1. the gas-phase reaction CHCCHCCCHCHO → CHCCHCCCHCO + H: rev-vdW-DF2//PBE0-D3(BJ) (remark: not checked against measurements) reaction enthalpy at 298 K 310.2 kJ mol⁻¹
2. the aqueous cleavage of the Si-N bond of Si(NHSiH3)2F-NHSiH3 (a cluster model of silicon nitride) by F⁻, 3 further explicit waters, etchant at 1 mol/L, associative path: r2SCAN-D4/SMD//B3LYP-D4 (remark: this method missed its lab check) Gibbs energy of the third reaction intermediate (adduct) minus the summed Gibbs energies of the individual reactants at 25 °C 42.8 kJ mol⁻¹, relative Gibbs energy of intermediate 4 (adduct, 25 °C, separated reactants taken as zero) 38.9 kJ mol⁻¹, ΔG(TS4) vs. separated reactants (Si–N cleavage, 25 °C) 40.4 kJ mol⁻¹, G(product complex) − G(separated reactants) at 25 °C -27.8 kJ mol⁻¹